| formula | space group | system | theory | density of states N(E) averaged over approximately EF ± 0.2 eV [states/eV per atom] |
|---|---|---|---|---|
| AgAuGaSc | F-43m | (110) slab, d_slab = 4.6 Å | TM | 0.510 |